Calculated properties

1. Ir2Ni, film with its surfaces parallel to the (001) planes, ~12 Å slab cut parallel to the {110} planes of the cubic parent structure: HSE06 calculated E_gap 0.0 eV
2. Li2O (lithia), film with its surfaces parallel to the (311) planes, ca. 14 Å thick, outermost lithium exchanged for silver: TM calculated E_gap 1.0 eV
3. GaAlSe3 (space group Cmc21): r²SCAN+D4 calculated E_gap 2.3 eV
4. (110)-oriented IrNiCu2 surface (space group P4mm), t_film = 9.2 Å: r²SCAN+rVV10 calculated E_gap 0.0 eV
5. (110)-oriented VHfTaC3 surface (space group I4mm), t_film = 6.6 Å: PBEsol calculated E_gap 0.0 eV
6. (100)-oriented W2CoPt surface (space group I4/mmm), t_film = 9.4 Å: EV93 calculated E_gap 0.0 eV
7. (010)-oriented Sr2ScBiO6 surface (space group P21/c), t_film = 11.6 Å: HSE06 calculated E_gap 2.8 eV
8. Rh3NiAl6 (space group P3m1), (11-20) surface, 8.2 Å film: PBEsol calculated E_gap 0.0 eV
9. PbZnSe2 (space group P63mc), free-standing 2D crystal, 1 ML: HSE06 calculated E_gap 1.1 eV
10. MgTiO3 (magnesium metatitanate) (space group P-1), (100)-oriented surface, t_film = 5.0 Å: HISS calculated E_gap 6.0 eV; vs experiment: bulk MgTiO3 (R-3): band gap = 3.7 eV (298 K)
11. CoTeO3 (cobalt tellurite) (space group Pnma), (001)-oriented surface, t_film = 5.3 Å: r²SCAN (remark: not the ground state) calculated E_gap 1.1 eV
12. Sb2SSeTe (space group Cm): SCAN+rVV10 calculated E_gap 0.2 eV